Q: What does r²SCAN give for Ga7N2P5 in I-4m2?
A: The calculated E_gap is 0.77 eV.

Task: estimate the vdW-DF3-opt1 result for InAl2 in I4/mmm.
Answer: calculated E_gap 0.00 eV